{"compound": "HgNbTa", "space_group": "P4/nmm, no. 129", "method": "DFT-r2SCAN", "compression modulus [GPa]": 129}